Simulation summary

formula, symmetry, system, theory, computed band gap [eV], experiment
MoAl3Cu2, "Imm2, orthorhombic", -, DFT-PBEsol, 0.0, -
MgZrPd2, "Fm-3m, cubic", "(110) surface plane, 9.2-Å-thick slab", DFT-HSE06, 0.0, -
ScGe, I41/amd, -, r²SCAN+SOC, 0.0, -
RbWCl6, "R-3m, rhombohedral", "(11-20) surface plane, 4.7-Å-thick slab", r²SCAN+SOC, 0.0, -
Mg6PtGa2, "P-62m, hexagonal", "(10-10) surface plane, 6.7-Å-thick slab", DFT-HSE06, 0.0, -
Pd2Bi, Cmc21, "(110) surface, 10.1 Å film", HSE03, 0.0, "bulk Pd2Bi (phase not stated): band gap = 0 eV (a metal, no gap)"
Sc6In2N, Fm-3m, -, DFT (LDA), 0.0, -
Zr4OsRu3Fe4Sn4, "P-43m, cubic", -, HISS, 1.7, -